Crystal, Space group, Case, observed, Functional, Remark, Result
hexagonal TaMoS2Se2, P-6m2, -, -, rVV10, -, softest optical mode frequency at q = 0 (negative if unstable) 20.70 cm-1
tetragonal RhFeBaP2, I-4m2, -, -, rVV10, -, DOS within ~0.2 eV of EF 0.472 states/eV per atom
1T-manganese diselenide, -, "biaxial ε∥ = +2.25%, (0001) plane", "unstrained MnSe2 (cubic, Pa-3): ordered moment = 5 μB (for Mn, 4.2 K)", r2SCAN+rVV10+SOC, -, DOS within ~0.2 eV of EF 0.279 states/eV per atom; largest single-site spin moment (m_max) 3.516 μB; maximum absolute site-resolved orbital moment m_orb 0.023 μB
orthorhombic AlGa2As3, Pmm2, -, -, HSE06, doubtful: it includes the strain energy of another functional's geometry, ΔHf -0.52 eV atom⁻¹